Computed values

RPBE//r²SCAN+rVV10 gives the etch step (*Si)3Si(OH) + HCl(g) → (*Si)2SiCl(OH) + *SiH (HCl breaking the Si-Si back bond) on fully OH-capped Si(111) (1:1 ratio of OH to top-layer Si) (simulation cell of 1.15 nm²) (remark: r2SCAN+rVV10 missed its lab check on barriers; a higher saddle may lie on the way; a lower path may exist; the saddle covers only a later part of the step; the saddle covers only part of the step) a reverse barrier of 0.95 eV.
HSE06-D3(BJ)//r²SCAN+rVV10 predicts that the etch step (*CH2)SiF3 + HF(g) + NH3(g) → *CH3 + NH3(g) + SiF4(g) (HF breaking the last Si-C back bond, with NH3 as the proton's relay) on α-cristobalite SiO₂(101) slab terminated by 4.9 single Si–OH groups per nm² of surface (simulation cell of 1.63 nm²) (remark: r2SCAN+rVV10 missed its lab check on barriers; a barrierless path may exist; a higher saddle may lie on the way; the saddle covers only a later part of the step; the saddle covers only part of the step) has a ΔE‡_rev (adsorbed products → TS) of 1.58 eV.